We ran r2SCAN on Ti5Zn2C3 [R-3m] and found that its average volume per atom is 13.0 Å3/atom.
We ran HSEsol on Ba2S3 [I41md] and found that its average volume per atom is 27.8 Å3/atom.
When HfMoTc2 [Fm-3m] is calculated with r2SCAN, the average volume per atom is 15.9 Å3/atom.
When GeSi7 [P-43m] is calculated with r2SCAN, the average volume per atom is 20.4 Å3/atom.